Compound & System & Functional & Remark & log10[uptake rate on Ru(0001) / uptake rate on SiOCH] at 250 °C & log10[uptake rate on Ru(0001) / uptake rate on SiOCH] at 350 °C \\
\hline
adsorbate-free Ru(0001) against model SiOCH (methylated a-SiO2, 2.8 Si-bound CH3 and 1.4 OH per square nanometre) & initial uptake of bis(ethylcyclopentadienyl)ruthenium after the inhibitor 3-hexyne (100 Pa; a full layer wherever it stays), P_prec = 10 Pa & transition-state theory on optB88-vdW//r²SCAN+rVV10 (no better than guessing on published processes) & r2SCAN+rVV10 missed its lab check on sticking probabilities; first steps on ideal surfaces, not a film's selectivity; one patch of a glass that a learned potential made; the slab may have a lower form; this approach missed its lab check on selectivity; uptake on Ru(0001) is rough; uptake on SiOCH may be too high & -0.3 & -1.1 \\